Simulation summary

Calculations on the (0001) surface of Li2CuP [P63/mmc] with RPA, on RPBE's structures yield an adsorption energy of CO in the RPA of -0.19 eV.
With r²SCAN+rVV10, we obtain for Cu3Te2Se [Imm2] a bulk modulus of 69 GPa.
With r²SCAN, we obtain for Cu₂Ni₁₅Y₂ [R3̄m] a bulk modulus of 171 GPa.
With r²SCAN+rVV10, we obtain for Ti₃HfO₈ [P1̄] a net moment of 0.00 μB/atom.
Calculations on PbAg₂Te₃ [Imm2] with r²SCAN+rVV10 yield an energy of formation of -0.06 eV/atom.
Calculations on orthorhombic CaVO3 [Pnma] with r²SCAN+U yield a density of 4.29 g/cm³ and an energy above competing phases of -3 meV/atom. In the lab, CaVO3 (Pnma) shows a density of 4.291 g/cm³ (perovskite type, X-ray cell volume).
Calculations on lanthanum gallium garnet [Ia3̄d] with HSE06 yield a computed least direct gap of 4.77 eV, a density of 6.28 g/cm³ and an energy above competing phases of -10 meV/atom.
Calculations on orthorhombic thulium orthoferrite with HSE06 (remark: 4f moments left out) yield a largest atomic moment of 3.97 μB, a magnetisation of 0.00 T and a lead of parallel spins over the best other order of -186 meV per magnetic atom. Experiment gives it a saturation magnetisation of 0.0141 T (orthoferrite, weak net moment of canted antiferromagnet).
Calculations on HgGd (110) [Pm3̄m] with RPBE yield an adsorption energy of N by RPBE of -1.20 eV.
Calculations on In₂Ca₂O₅ (110) [Pnma] with r²SCAN yield a surface energy of 1.36 J/m2.
With r²SCAN with independent particles and r²SCANh's gap, at 589 nm, we obtain for Mg7Zn16GeS24 [Pm] (gap: own, wavelength: 589, thickness: 500) a refractive index at 589 nm, if that lies below the direct gap of 2.33 and a birefringence at 589 nm, if that lies below the direct gap of 0.012.
Calculations on Na2ZnGe2S6 [Cc] with r²SCAN yield a shear modulus of 15 GPa and a Young's modulus of 37 GPa.